Computed values

When C1 Hf4 N3 in C2/m (started as C2/m (form 2)) is calculated with DFT-r2SCAN, the formation energy per atom is -1.84 eV per atom.
We ran AM05 on Cu1 Li2 O2 Rb1 in I4mm and found that its formation energy per atom is -1.25 eV per atom.
When ordered GaSe0.75S0.25 in P3m1 is calculated with PBE+D3(BJ), the formation energy per atom is -0.59 eV per atom.
When GaSb in Pa-3 is calculated with DFT-PBEsol, the formation energy per atom is -0.05 eV per atom. Experiment gives GaSb (ZnS type, F-43m) a formation enthalpy of -41.7 kJ/mol (298 K).
When ordered MoS1.5Se0.5 in P-3m1 (P-3m1 order with 20% unlike pairs) is calculated with DFT (LDA) (remark: doubtful: it includes the strain energy of another functional's geometry), the formation energy per atom is -1.06 eV per atom.
We ran DFT-PBEsol on GaAlCO in P3m1 and found that its formation energy per atom is -0.85 eV per atom.
When Au2 Cu1 Sn3 in C2/m is calculated with SCAN (remark: doubtful: it includes the strain energy of another functional's geometry), the formation energy per atom is -0.15 eV per atom.
When vacancy-ordered double perovskite Rb2PdI6 is calculated with PET-OMat-S (machine-learned potential), the formation energy per atom is -0.90 eV per atom.
When BaCaF2Cl2 in R3m is calculated with DFT-PBEsol, the formation energy per atom is -3.15 eV per atom.
We ran DFT (LDA) on C1 N1 Ni8 in Fm-3m (remark: doubtful: it includes the strain energy of another functional's geometry) and found that its formation energy per atom is 0.11 eV per atom.
When S2 Sc2 Se1 in P-3m1 is calculated with PBE+D3(BJ), the formation energy per atom is -1.53 eV per atom.
We ran PBEsol+D3 on Mg1 O2 Sn1 in P4mm (remark: doubtful: it includes the strain energy of another functional's geometry) and found that its formation energy per atom is -1.83 eV per atom.
We ran PET-OMat-S (machine-learned potential) on Al2 Cu2 Ga1 in P3m1 and found that its formation energy per atom is -0.13 eV per atom.
When Al1 B3 N2 P2 in Cm is calculated with DFT-r2SCAN, the formation energy per atom is -0.53 eV per atom.
We ran DFT-r2SCAN on In2 Li1 Ru1 in Fm-3m (remark: doubtful: it includes the strain energy of another functional's geometry) and found that its formation energy per atom is -0.22 eV per atom.
We ran SevenNet-l3i5 (machine-learned potential) on P2 Pt1 in C2/c and found that its formation energy per atom is -0.64 eV per atom.